Computed values

crystal  case  theory  remark  BE(N 1s) relative to E_vac of the surface prior to adsorption (single-line experimental calibration) [eV]
(101) surface of α-cristobalite SiO₂ with Si-CH₃ groups at a coverage of 4.9 nm⁻²  N atom (in N2O; bonded to N, and to C of the surface) of reacted N2O (turned into CH3N2O (with CH3 from the slab, on Si)), surface concentration Γ = 0.61 nm⁻²  PBEsol ΔSCF on r²SCAN+rVV10 geometries  its lab check passed, but had no case like this; other products may be lower; less sure, as electrons probably drifted into a level that the hole pulls down  405.66